First-principles data

MACE-MPA-0 (machine-learned potential) run on tetragonal MnN, Cr-on-Mn substitution (Cr_{Mn}), on 1 of 16 sublattice sites (remark: doubtful) finished: energy of substitution = 0.01 eV
DFT-LDA run on monoclinic GeSi4C4Sn [Cm, No. 8], Bi-on-Ge substitution (Bi_{Ge}), on 1 of 5 sublattice sites (remark: doubtful: it includes the strain energy of another functional's geometry) finished: energy of substitution = 1.88 eV
DFT-LDA run on rhombohedral Co3Cu3S8 [R-3m, No. 166], Ni-on-Cu substitution (Ni_{Cu}) (6-fold site), on 1 of 6 sublattice sites (remark: doubtful: it includes the strain energy of another functional's geometry) finished: energy of substitution = -1.26 eV
r2SCAN meta-GGA run on rhombohedral Hf2CrMn3 [R-3m, No. 166], Fe-on-Mn substitution (Fe_{Mn}), on 1 of 12 sublattice sites (remark: doubtful) finished: energy of substitution = 0.05 eV
rVV10 run on tetradymite-type Bi2Se2Te, Cl-on-Te substitution (Cl_{Te}), on 1 of 7 sublattice sites (remark: doubtful) finished: energy of substitution = -1.05 eV
HSE06 hybrid DFT run on ZrGeO4 [I41/a], Sn substituting for Ge, 1 in 4 finished: energy of substitution = 0.86 eV
DFT (PBEsol) run on tetragonal In3AlP4 [I-42m, No. 121], Ga-on-In substitution (Ga_{In}) (site 1 of 2), on 1 of 12 sublattice sites finished: energy of substitution = -0.31 eV
DFT-LDA run on Cd2ZnSe3 [P31m], As substituting for Se (next to 3 Cd and 1 Zn), 1 in 18 (remark: doubtful: it includes the strain energy of another functional's geometry) finished: energy of substitution = 1.92 eV
DFT (PBEsol) run on trigonal Sn5Ge7 [P3, No. 143], In-on-Ge substitution (In_{Ge}) (next to 4 Sn), on 1 of 21 sublattice sites finished: energy of substitution = 0.54 eV
DFT (PBEsol) run on monoclinic Sc5Pd4Si6 [C2/m, No. 12], Mg-on-Sc substitution (Mg_{Sc}) (12-fold site), on 1 of 10 sublattice sites finished: energy of substitution = 1.77 eV
r2SCAN+SOC run on monoclinic Ru5CuAl6 [C2/m, No. 12], Si-on-Al substitution (Si_{Al}) (next to 6 Al, 2 Cu and 6 Ru), on 1 of 12 sublattice sites finished: energy of substitution = -0.32 eV
DFT (PBEsol) run on orthorhombic CaAl2Te4 [Cccm, No. 66], Ge-on-Al substitution (Ge_{Al}), on 1 of 12 sublattice sites finished: energy of substitution = 1.37 eV
r2SCAN meta-GGA run on rhombohedral Ti5Al2N3 [R-3m, No. 166], Hf-on-Ti substitution (Hf_{Ti}) (site 2 of 3), on 1 of 20 sublattice sites finished: energy of substitution = 0.47 eV
r2SCAN+SOC run on chalcopyrite CuInTe2, Si-on-In substitution (Si_{In}), on 1 of 8 sublattice sites (remark: doubtful: it includes the strain energy of another functional's geometry) finished: energy of substitution = 2.02 eV
PET-OMAD-S (machine-learned potential) run on HfTiSe3Te [P21/m], In substituting for Ti, 1 in 4 (remark: doubtful: it includes the strain energy of another functional's geometry) finished: energy of substitution = 2.61 eV
r2SCAN+D3(BJ) run on stannite Cu2CdSnSe4 [I-42m], Ru substituting for Cu, 1 in 8 (remark: doubtful: it includes the strain energy of another functional's geometry) finished: energy of substitution = 2.18 eV
HSE06 hybrid DFT run on orthorhombic W2Se3Te [Pmm2, No. 25], Cl-on-Te substitution (Cl_{Te}), on 1 of 4 sublattice sites (remark: doubtful: it includes the strain energy of another functional's geometry) finished: energy of substitution = 0.53 eV
BEEF-vdW run on monoclinic SnGa4S7 [Pc, No. 7], P-on-S substitution (P_{S}) (site 4 of 7), on 1 of 14 sublattice sites finished: energy of substitution = 1.99 eV
DFT (PBEsol) run on chalcopyrite AgAlSe2, In-on-Al substitution (In_{Al}), on 1 of 10 sublattice sites finished: energy of substitution = 0.86 eV
DFT (PBEsol) run on NbPtB [Cmcm], Ga substituting for B, 1 in 10 finished: energy of substitution = 2.39 eV
HSE06 hybrid DFT run on tetragonal InAl4P2As3 [I-4m2, No. 119], Ti-on-In substitution (Ti_{In}), on 1 of 5 sublattice sites finished: energy of substitution = -0.43 eV
DFT (PBEsol) run on Ca2PtPdSn4 [Amm2], Ag substituting for Pd, 1 in 4 finished: energy of substitution = 1.30 eV
r2SCAN meta-GGA run on triclinic BiAs2S4 [P1, No. 1], Ge-on-Bi substitution (Ge_{Bi}) (site 1 of 2), on 1 of 4 sublattice sites finished: energy of substitution = 0.68 eV
r2SCAN+SOC run on Mg4In3 [P63/m], Pb substituting for Mg (next to 9 In and 3 Mg), 1 in 16 (remark: doubtful: it includes the strain energy of another functional's geometry) finished: energy of substitution = 0.48 eV